With r²SCAN+rVV10, we obtain for the reaction [C7H5O2]* + Hf(NMe2)4 → NMe2* + [C7H5O2]Hf(NMe2)3* (Hf(NMe2)4 = tetrakis(dimethylamido)hafnium) at a full inhibitor layer of benzoic acid (bound by PhCOOH → C7H5O2* + ½ H2; 2.0 per nm²) on bare (110) face of tungsten (1.48 nm² cell) (remark: not checked against measurements) a transition-state level, with the zero of energy at the separated reactants of 1.57 eV, an activation barrier from the adsorbed state of 2.48 eV and a reaction energy before product desorption, relative to the separated reactants of -0.39 eV. With rev-vdW-DF2//r²SCAN+rVV10, we obtain for the reaction [C6H6N]* + MoCl5 → Cl* + [C6H6N]MoCl4* at a full inhibitor layer of aniline (bound by aniline → C6H6N* + ½ H2; 3.9 per nm²) on bare Cu(100) (1.01 nm² cell) (remark: not checked against measurements; the top may be a constrained point on the way into the layer) a transition-state level, with the zero of energy at the separated reactants of 0.86 eV. With transition-state theory on r²SCAN+rVV10, we obtain for the reaction O-H* + GaCl3 → O-GaCl2* + HCl at a full inhibitor layer of aniline (bound by aniline + OH* → C6H6N* + H2O; 4.2 per nm²), less one molecule per cell, on amorphous HfO2 with 6.7 OH per 100 Å² of surface (1.19 nm² cell, gas at 10 Pa) (remark: not checked against measurements; one patch of a glass that a learned potential made; with estimated vibrations) a log10 of the desorption rate constant of the gaseous product in s⁻¹ at 250 °C of 13.0 and a base-10 logarithm of the reactive sticking coefficient, 250 °C of 0.0. Calculations on the reaction O-H* + Ir(acac)3 → O-Ir(acac)2* + Hacac (Ir(acac)3 = tris(acetylacetonato)iridium) at a full inhibitor layer of (dimethylamino)trimethylsilane (bound by SiMe3(NMe2) + H* → SiC3H9* + C2H7N; 2.8 per nm²), less one molecule per cell, on amorphous SiO2 with 4.1 OH per 100 Å² of surface (1.45 nm² cell, gas at 10 Pa) with transition-state theory on optB88-vdW//r²SCAN+rVV10 (remark: not checked against measurements; from a constrained structure, not a true saddle; one patch of a glass that a learned potential made; the slab has a lower form; the top may be a constrained point on the way into the layer; with estimated vibrations) yield an Arrhenius Ea of the reaction from the adsorbed state at 250 °C of 1.43 eV, a log10 of the first-order rate constant for reaction of the adsorbed species, in s⁻¹, at 250 °C of -3.2, a lg(k_rev/s⁻¹), T = 250 °C of 10.4 and a base-10 logarithm of the reactive sticking coefficient, 250 °C of -12.6. Calculations on the reaction MoH2(C5H5)* + H2 → MoH3(C5H5)* + H* (with that H on an atom that held the fragment) on amorphous Al2O3 with 7.2 OH per nm², carrying the product of O-H* + MoCp2H2 → O-MoH2(C5H5)* + CpH (1.11 nm² cell) with r²SCAN+rVV10 (remark: not checked against measurements; one patch of a glass that a learned potential made; the slab has a lower form) yield an activation barrier from the adsorbed state of 1.08 eV, a transition-state level, with the zero of energy at the separated reactants of 0.98 eV and a reaction energy before product desorption, relative to the separated reactants of 0.43 eV. With rev-vdW-DF2//r²SCAN+rVV10, we obtain for the reaction Ru(CO)3(dmbd·H)* + H2 → RuH(CO)3(dmbd·H)* + H* (with that H on an atom that held the fragment) on TiN(111), with a full layer of O in the places of the next N, and H on one O in three, carrying the product of O-H* + Ru(dmbd)(CO)3 → O-Ru(CO)3(dmbd·H)* (0.93 nm² cell) (remark: not checked against measurements; includes a rearrangement of the surface) an activation barrier from the adsorbed state of 0.26 eV. With transition-state theory on optB88-vdW//r²SCAN+rVV10, we obtain for the reaction Ru(acac)3 → C15H20O6Ru* + H* (by C-H scission; Ru(acac)3 = tris(acetylacetonato)ruthenium) at a full inhibitor layer of (dimethylamino)trimethylsilane (bound by SiMe3(NMe2) → SiC5H14N* + ½ H2; 1.9 per nm²) on bare (0001) face of ruthenium (1.57 nm² cell, gas at 10 Pa) (remark: not checked against measurements; an unconfirmed saddle; assumes that the H is carried off; the inhibitors move aside, over an unknown barrier; with estimated vibrations) a base-10 logarithm of the per-site net rate in s⁻¹ at 150 °C, assuming no competing reactions of -2.5, a base-10 logarithm of the per-site net rate in s⁻¹ at 250 °C, assuming no competing reactions of -3.3 and a base-10 logarithm of the per-site net rate in s⁻¹ at 350 °C, assuming no competing reactions of -3.8. With transition-state theory on rev-vdW-DF2//r²SCAN+rVV10, we obtain for the reaction [C6H5O]* + Ru(EtCp)2 → EtCp* + [C6H5O]Ru(EtCp) (Ru(EtCp)2 = bis(ethylcyclopentadienyl)ruthenium) at a full inhibitor layer of phenol (bound by phenol → C6H5O* + H*; 1.7 per nm²) on amorphous Si3N4 with 4.3×10¹⁴ cm⁻² NH2 and 4.3×10¹⁴ cm⁻² NH (1.16 nm² cell, gas at 10 Pa) (remark: not checked against measurements; from a constrained structure, not a true saddle; its edge-sharing tetrahedra may be unusually reactive; one patch of a glass that a learned potential made; the final products' energy is unknown; the slab has a lower form; with estimated vibrations) a base-10 logarithm of the per-site net rate in s⁻¹ at 150 °C, assuming no competing reactions of -55.3, a base-10 logarithm of the per-site net rate in s⁻¹ at 250 °C, assuming no competing reactions of -45.0 and a base-10 logarithm of the per-site net rate in s⁻¹ at 350 °C, assuming no competing reactions of -38.0.